compound & symmetry & system & theory & remark & result \\
\hline
Mg2NF (001)/CaPtO3 (010) heterojunction & - & - & r²SCAN+rVV10 with HSE06 band edges & - & VBM of Mg2NF relative to CaPtO3 0.49 eV; CBM of Mg2NF relative to CaPtO3 1.07 eV \\
IrMoSe4 & P1 & - & r²SCAN+rVV10 & - & average Bader charge of Ir 0.16 e; average Bader charge of Mo 1.20 e; average Bader charge of Se -0.34 e \\
monoclinic V4MnAl & No. 12 & - & r²SCAN + spin-orbit coupling & - & magnetic anisotropy constant K 0.049 MJ/m³; magnetic anisotropy energy (MAE) 0.0049 meV per magnetic atom \\
tetragonal VIr2Zn & No. 123 & - & r2SCAN meta-GGA & - & electric field gradient V_zz at Ir 18.0 ×10²¹ V/m²; electric field gradient asymmetry η at the iridium nucleus 0.00 \\
monoclinic Ba8InSn2 & No. 12 & - & r2SCAN meta-GGA & - & electric field gradient V_zz at In 3.39 ×10²¹ V/m²; electric field gradient asymmetry η at the indium nucleus 0.42; absolute value of the nuclear quadrupole coupling constant of indium 63.2 MHz; highest-frequency In NQR line 10.4 MHz; electric field gradient V_zz at Sn -3.96 ×10²¹ V/m²; electric field gradient asymmetry η at the tin nucleus 0.60 \\
monoclinic Sn3IrS8 & No. 12 & - & r²SCAN+rVV10 & - & electric field gradient V_zz at Ir 7.38 ×10²¹ V/m²; electric field gradient asymmetry η at the iridium nucleus 0.42; absolute value of the nuclear quadrupole coupling constant of iridium 146 MHz; highest-frequency Ir NQR line 74.9 MHz \\
InAl3As4 & P-43m & - & r2SCAN meta-GGA & - & m*_pol (electron) 0.52 m_e; polaron mass for holes 0.59 m_e \\
chalcopyrite GaAlAs2 & No. 122 & Al interstitial (Al_i), in the growth that favours it most & r²SCAN with HSE06 band edges & further charges may be stable & E_form at the VBM (q = +1) 1.60 eV \\
tetragonal Ba2CoCuN & No. 123 & - & r²SCAN + spin-orbit coupling & - & magnetic anisotropy constant K -0.47 MJ/m³; magnetic anisotropy energy (MAE) -0.34 meV per magnetic atom \\
Rb2MoO2F4 & Ama2 & O vacancy & HSE06 hybrid DFT & further charges may be stable & (+/0) level relative to the valence band maximum 4.16 eV; (+/0) level's depth below the conduction band minimum 0.96 eV \\
laitakarite (Bi4Se3) & No. 166 & - & HSE06 + spin-orbit coupling & - & undoped Seebeck coefficient α at 900 K (scattering rate ∝ DOS) 9 uV/K \\
orthorhombic Ba2OSe & No. 31 & missing O atom (v_O) & r²SCAN+rVV10 with HSE06 band edges & further charges may be stable & (+/0) level's depth below the conduction band minimum 0.42 eV \\
ScGa7N8 & Cm & Eu on Sc's site, in the growth that favours it most & r²SCAN with HSE06 band edges & - & E_form at the VBM (q = +1) 0.78 eV \\
monoclinic V2IrGe & No. 11 & - & r²SCAN + spin-orbit coupling & - & orbital magnetic moment of iridium with spins along [1 0 −0.57] 0.007 Bohr magnetons; orbital magnetic moment of iridium with spins along [0.81 0 1] 0.009 Bohr magnetons \\
monoclinic Ca4HgCl8 & No. 12 & - & r²SCAN+rVV10 & - & electric field gradient V_zz at Hg 1.09 ×10²¹ V/m²; electric field gradient asymmetry η at the mercury nucleus 0.94; absolute value of the nuclear quadrupole coupling constant of mercury 10.2 MHz; highest-frequency Hg NQR line 5.78 MHz \\
tetragonal Mg2AuZn & No. 123 & Au-197 Mossbauer data & r2SCAN meta-GGA & - & Au quadrupole splitting -0.35 mm/s; electric field gradient V_zz at Au -3.31 ×10²¹ V/m²; electric field gradient asymmetry η at the gold nucleus 0.08 \\
beta-V2O5 & No. 11 & Ti-for-vanadium substitution (Ti_V), site 2e at 0.2 0.25 0.4, in equilibrium with the phases into which the crystal would decompose & r²SCAN+rVV10 with HSE06 band edges & - & E_form at the VBM (q = +2) -0.29 eV \\
cubic ZnMo2O4 & No. 227 & - & r²SCAN+U & - & single-axis rms displacement u_rms (Zn, 298 K) 0.077 Å; single-axis rms displacement u_rms (Mo, 298 K) 0.065 Å; single-axis rms displacement u_rms (O, 298 K) 0.077 Å \\
wolframite-type MgMoO4 & No. 13 & Co-for-Mg substitution (Co_Mg), in the growth that favours it most & r²SCAN with HSE06 band edges & further charges may be stable & E_form at the VBM (q = 0) 0.02 eV \\
tetragonal Ca2IrCu3Ge4 & No. 115 & - & r2SCAN meta-GGA & - & stiffness matrix element C12 58.3 GPa \\
orthorhombic Y2ScPtGa3Ge2 & No. 38 & - & r2SCAN meta-GGA & - & electric field gradient asymmetry η at the yttrium nucleus 0.42 \\
orthorhombic BaSrMgSb2 & No. 36 & - & HSE06 + spin-orbit coupling & - & S_b (undoped, 600 K) -70 uV/K \\
La2AgAuSi2 & P-6m2 & - & r2SCAN meta-GGA & - & electric field gradient V_zz at Au 48.4 ×10²¹ V/m²; electric field gradient asymmetry η at the gold nucleus 0.00; absolute value of the nuclear quadrupole coupling constant of gold 640 MHz; highest-frequency Au NQR line 320 MHz \\
C10H16Cl2N4O3 & P-1 & - & r²SCAN+rVV10 shifted to the HSE06 gap & - & ν_d 11 \\